Calculated properties

r²SCAN run on zinc-blende GaAs (F-43m), O on As's site next to Sn on Ga's site, charge 0, atom: As with 3 Ga at 2.43 to 2.44 Å and 1 Sn at 2.67 Å, 2.7 Å from the defect finished: QTAIM atomic charge of As in the ground state = -0.70 e, Bader charge difference Δq of As (defective minus pristine crystal) = -0.03 e